Computed values

Pt₂NbCd (P4/mmm, No. 123); hybrid DFT (HSE06); bulk modulus: 185 GPa
YAgSe2 (P-421m); DFT-PBEsol; bulk modulus: 58 GPa